Calculated properties

- Li8Ag4Bi3Sb (P-43m): PBEsol (remark: doubtful: the cell and its end members may not have kept one structure) energy relative to the composition-weighted average of Li2AgBi and Li2AgSb in their F-43m forms 1.605 meV per atom
- Li8Ag4BiSb3 (P-43m): r2SCAN (remark: doubtful: the cell and its end members may not have kept one structure) energy relative to the composition-weighted average of Li2AgBi and Li2AgSb in their F-43m forms 1.498 meV per atom